DFT results

DFT (PBEsol) run on tantalum ruthenium oxide (TaRuO4) [Pmmm] finished: enthalpy of formation = -1.96 eV per atom
SevenNet-0 (machine-learned potential) run on Ge2Si2TaV [C2] finished: enthalpy of formation = -0.32 eV per atom
DFT (PBE) run on hafnium nickel silicide (Hf2Ni3Si4) [Cmce] finished: enthalpy of formation = -0.75 eV per atom
DFT-LDA run on BC3NiSc3 [Cm] (remark: doubtful: it includes the strain energy of another functional's geometry) finished: enthalpy of formation = -0.50 eV per atom